(0001)-oriented CdI2-type vanadium(II) iodide surface [P-3m1, trigonal], I-terminated, with V beneath
functional: r²SCAN+U+rVV10
out-of-plane displacement of outer iodine atoms (positive away from the slab centre): 0.02 angstrom

(001)-oriented CaNi2Ge2 surface [I4/mmm, tetragonal], terminated by a half-occupied layer of Ca, with Ge beneath
functional: r2SCAN meta-GGA
out-of-plane displacement of outer calcium atoms (positive away from the slab centre): -0.36 angstrom

graţianite (Bi2MnS4), (31-2) surface plane, S-terminated, with Bi, S and BiS2 beneath
functional: r2SCAN meta-GGA
out-of-plane displacement of outer sulfur atoms (positive away from the slab centre): 0.05 angstrom

(100)-oriented antiperovskite Ca3PbO surface [Pm-3m, cubic], terminated by a half-occupied layer of Ca2O, with CaPb beneath
functional: r2SCAN meta-GGA
remark: The ionisation energy lies outside the usual range, so it may be wrong
out-of-plane displacement of outer calcium atoms (positive away from the slab centre): -0.19 angstrom
out-of-plane displacement of outer oxygen atoms (positive away from the slab centre): -0.17 angstrom

Ta3Ge [P42/n], (001) surface, ending in Ta (out of TaGe) over Ge (out of TaGe) and Ta
functional: r2SCAN meta-GGA
out-of-plane displacement of outer tantalum atoms (positive away from the slab centre): -0.40 angstrom

PdAl2 [Fm-3m], (110) surface, ending in PdAl2 over PdAl2
functional: r2SCAN meta-GGA
out-of-plane displacement of outer palladium atoms (positive away from the slab centre): -0.03 angstrom
out-of-plane displacement of outer aluminum atoms (positive away from the slab centre): -0.11 angstrom

(010)-oriented Sr2RhF8 surface [C2/m, monoclinic], terminated by 2 F, with Sr2RhF4 beneath
functional: r2SCAN meta-GGA
out-of-plane displacement of outer fluorine atoms (positive away from the slab centre): -0.09 angstrom

(0001)-oriented SrBi2Se4 surface [R-3m, rhombohedral], Se-terminated, with Bi beneath
functional: r²SCAN+rVV10
out-of-plane displacement of outer selenium atoms (positive away from the slab centre): 0.00 angstrom